First-principles data

Formula  Space group  Functional  Principal component of the electric field gradient at the carbon site [×10²¹ V/m²]  Asymmetry parameter of the electric field gradient at C  Principal component of the electric field gradient at the selenium site [×10²¹ V/m²]  Asymmetry parameter of the electric field gradient at Se
Y4C2Se  R-3m  r²SCAN+rVV10  0.48  0.00  4.86  0.00